crystal	space group	method	result
AlGaIn5P7	R3m, #160	PET-MAD-S 1.6 (machine-learned potential)	average volume per atom 24.2 Å^3/atom
AgK5As2	R-3m, #166	PET-OMat-S+D3(BJ) (machine-learned potential)	K_0 20 GPa